r2SCAN on r2SCAN+rVV10 geometries gives a Cl atom (in ClHSSb; bonded to Sb) of the adsorbed product of the step O-SbCl2* + H2S → O-SbCl(SH)* + HCl (earlier: SbCl3 binds at O-H and loses Cl as HCl) on SiO2(101) (α-cristobalite, single SiOH: 4.9 nm⁻²) (0.61 nm⁻² coverage) (remark: the product may have lower forms) a Cl Bader charge (ground state) of -0.57 e.